Calculated properties

## LiHf3NiPd2AlSn2 [Imm2]
r2SCANh results
calculated smallest direct gap: 1.00 eV
calculated band gap with SOC: 0.87 eV
calculated density: 9.89 g/cm3
ΔE vs. competing phases: 15 meV atom⁻¹